Simulation summary

MACE-MPA-0 (machine-learned potential) gives VNbCSi (space group R3m, no. 160) a Hill-averaged shear modulus G_H of 65.68 GPa, a Young's modulus E in the Hill approximation of 175.2 GPa, an elastic constant C11 of 262.9 GPa, an elastic constant C12 of 119.1 GPa, an elastic constant C13 of 135.6 GPa and an elastic constant C33 of 275.4 GPa. MACE-MPA-0 (machine-learned potential) predicts that Pd2NiSi6 (space group Immm, no. 71) has a Hill-averaged shear modulus G_H of 23.50 GPa and a Young's modulus E in the Hill approximation of 66.82 GPa. PET-OMAD-S (machine-learned potential) predicts that marcasite FeS2 (space group Pnnm) has a Hill-averaged shear modulus G_H of 126.6 GPa, a Young's modulus E in the Hill approximation of 301.7 GPa, a ν (Hill average) of 0.192, a speed of sound (longitudinal, polycrystalline) of 8.060 km/s, a transverse acoustic velocity v_T in polycrystalline form of 4.977 km/s and a Debye temperature from elastic constants of 695.2 K. In the lab, FeS2 (Pa-3) shows a Debye temperature of 645 K (from Debye-type fit to thermal expansion). In the lab, FeS2 (pyrite, Pa-3) shows a shear modulus of 132.5 GPa (isotropic polycrystalline average), a Young's modulus of 299.9 GPa, a Poisson's ratio of 0.15 (isotropic polycrystalline average), a longitudinal speed of sound of 8.1 km/s (isotropic polycrystalline average) and a transverse speed of sound of 5.18 km/s (isotropic polycrystalline average). GFN1-xTB (tight binding) gives SiSn (space group P-3m1, no. 164) a Hill-averaged shear modulus G_H of 15.77 GPa, a Young's modulus E in the Hill approximation of 43.24 GPa, an elastic constant C11 of 73.52 GPa, an elastic constant C12 of 40.71 GPa, an elastic constant C13 of 41.90 GPa and an elastic constant C33 of 118.7 GPa.